DFT results

| crystal | system | theory | remark | total energy minus the combined energy of 0.375 SrTiO₃ and 0.625 SrSnO₃, each in the perovskite structure [meV per formula unit] |
|---|---|---|---|---|
| perovskite SrTiO3 with 5 Sn for Ti in 8 formula units | one quasi-random cell, stress-free | DFT-PBEsol | not checked against measurements | 35.7 |